Simulation summary

rutile tin(IV) oxide (P4<sub>2</sub>/mnm, #136), Ca at the Sn position, ground-state structure at each charge state q by DD-r2SCAN (remark: not checked against measurements) -> relaxation volume ΔV<sub>rel</sub> of the 0 charge state 12.6 Å^3
unpassivated (001) face of β-Mo<sub>2</sub>N, ordered monolayer of the carboxylic acid C9H18O2 (R-COOH → RCOO* + ½ H2, R = octyl), 5.54 × 10¹⁴ molecules/cm², 1 per cell by rev-vdW-DF2 (remark: this kind of calculation missed its lab check; r2SCAN+rVV10's magnetism here may be an artefact) -> height of the monolayer's topmost atom above that of the uncoated surface, excluding hydrogen atoms 11.8 angstrom
quartz (silicon(IV) oxide) (P3<sub>2</sub>21, #154), H interstitial neighboring P at the Si position, total magnetic moment 1 μB for q = +1 and 0 μB for q = 0, metastable configuration at q = 0 by HISS (remark: it has rearranged away from the named sites; one charge is never the lowest (negative U); such values missed their lab check) -> vertical optical emission energy, conduction band to defect, charge +1 before capture 3.32 eV, Franck-Condon photoionization energy for electron release from charge 0 7.41 eV, vertical transition energy for radiative hole capture, initial charge state 0 1.56 eV, E<sub>opt</sub> (vertical), hole photoionization to the valence band from charge +1 5.66 eV
gas-phase protolytic ligand exchange between RhCl(CO)<sub>2</sub> and CH<sub>3</sub>C(O)OH forming Rh(CH<sub>3</sub>C(O)O)(CO)<sub>2</sub> and HCl by transition-state theory with Eckart tunneling on ωB97M-V//ωB97X-D3(BJ) (remark: this method missed its lab check on rates; overstated, as the saddle lies below the reactants) -> common logarithm of the high-pressure limiting rate coefficient in cm³ molecule⁻¹ s⁻¹ at 100 °C -12.1, common logarithm of the high-pressure limiting rate coefficient in cm³ molecule⁻¹ s⁻¹ at 200 °C -12.8, common logarithm of the high-pressure limiting rate coefficient in cm³ molecule⁻¹ s⁻¹ at 300 °C -13.2, common logarithm of the high-pressure limiting rate coefficient in cm³ molecule⁻¹ s⁻¹ at 400 °C -13.4
Be-doped 3C-SiC (F-43m) with 3.12% of the Si sites substituted (1.5×10²¹ cm⁻³), periodic doping, neutral charge state, lattice vectors held at pristine r2SCAN values, 3m symmetry at the dopant, SOC off by LAK on r2SCAN geometries (remark: not checked against measurements; another form is close in energy, and other methods may prefer it) -> minority-spin energy shift of the lowest split CBM component (doped minus undoped) 0.086 eV, weight of the conduction band minimum (CBM) state in its lowest split level, minority spin 33 %, energy shift on doping of the second-lowest component of the split conduction band minimum in the minority-spin channel 0.177 eV, spectral weight of the 2nd-lowest sublevel of the split CB edge for minority spin 66 %
h-boron nitride, H interstitial neighboring C at the N position, at the measured lattice, charge 0, atom: B with 2 N at 1.44 Å and 1 C at 1.52 Å, 1.5 Å from the defect by r2SCAN -> B Bader charge q (ground state) 2.13 e, change in B Bader charge relative to the perfect crystal -0.09 e
near-interface B–H complex (B on the Si site) in HfO<sub>2</sub>/Si(001), in amorphous HfO<sub>2</sub>, 0.0 Å from interface 1, where the upper (001) face of Si meets HfO<sub>2</sub> by TASK (remark: one site in one model; one charge is only metastable; the passivant doesn't stay bonded at the defect; the same calculation in HSE06 missed its lab check) -> ε(0/-1) − E<sub>VBM</sub>, Si 2.00 eV, ε(0/-2) − E<sub>VBM</sub>, Si 1.04 eV
cubic gold dialuminide (Fm-3m, #225), S trapped at a vacancy of Al, S coordination: 4 Au + 6 Al, vacancy E<sub>f</sub> included, S ref.: H<sub>2</sub>S with H<sub>2</sub> evolved, Al ref.: pure element by RPBE on rescaled r2SCAN geometries (remark: not checked against measurements) -> E<sub>sol</sub> (no ZPE) 2.02 eV, ΔE<sub>sol</sub> (with r2SCAN ZPE correction) 1.92 eV
second transition state in the aqueous cleavage of the Si-O bond of Si(CH2OH)(OH)2-OSiH3 (a cluster model of a low-k film or a silane's monolayer) by H3PO4, 3 further explicit waters, etchant at 1 mol/L, associative path; at this point: H transfer by ωB97M-V/SMD//B3LYP-D4 -> Wiberg bond index (WBI) for the Si-O bond to the departing group 0.45, intrinsic atomic orbital (IAO) charge on the Si center 1.74 e, partial charge on the leaving oxygen from intrinsic atomic orbital analysis -0.94 e
interstitial O near the SiO<sub>2</sub>/GaN(1-100) interface, host a-SiO<sub>2</sub>, depth from interface 1: 0.5 Å, bonded neighbors: 2 Si at q = 0, 2 Si at q = -2 by HSE06 (remark: one site in one model; shallow levels aren't counted; the defect moves or rebonds away from this site) -> equilibrium trap charge state with the Fermi level at E<sub>v</sub> of GaN 0.00 e, stable charge state at the CBM of GaN -2 e
surface reaction Si<sub>3</sub>H<sub>8</sub>* → SiH<sub>3</sub>SiH<sub>2</sub>SiH<sub>2</sub>* + H* on silicon-terminated CoSi<sub>2</sub>(111) precovered with 6.3 CH<sub>2</sub>CHCH<sub>2</sub>/nm², 1.12 nm² of surface per periodic cell by harmonic transition-state theory on r2SCAN+rVV10//rev-vdW-DF2 (remark: the same calculation in rev-vdW-DF2 missed its lab check on clean surfaces' barriers; the surface itself rearranges; the barrier may be too high, as the path starts above the reactants' lowest state; the layer rearranges into a higher form than its reference, and a lower one may exist; the search may have missed a lower arrangement of the layer; a lower path may have been missed; only an estimate, as no saddle converged) -> log10(k<sub>f</sub>/s⁻¹) at 200 °C -5.2, log10(k<sub>f</sub>/s⁻¹) at 300 °C -2.4, log10(k<sub>f</sub>/s⁻¹) at 400 °C -0.4
the gas-phase oxidative addition Rh(Me-amd)(CO)2 + CH4 → RhH(Me-amd)(CH3)(CO)2, Me-amd: N,N'-dimethylacetamidinate by r2SCAN-D4//ωB97X-D3(BJ) (remark: the same calculation in ωB97M-V missed its lab check on activation energies) -> ΔH‡(298 K) relative to separated reactants on the singlet surface 148.3 kJ mol⁻¹